Formula & System & Functional & Log10 of the rate constant in s⁻¹ (200 °C) & Log10 of the rate constant in s⁻¹ (300 °C) & Log10 of the rate constant in s⁻¹ (400 °C) \\
\hline
subsurface C migration toward the (110) surface of Mo & 1.8 at./nm² of C, subsurface-to-surface migration between the most stable sites, starting depth up to 2.15 Å & r2SCAN+rVV10 + harmonic transition-state theory on rescaled rev-vdW-DF2 geometries and vibrations & 1.7 & 3.7 & 5.1 \\